First-principles data

Crystal & Symmetry & Functional & Mixing energy relative to MgCdS2 and MgCdSe2 in the P3m1 structure [meV/atom] \\
\hline
Mg3Cd3SeS5 & P31m & LAK & 3.018 \\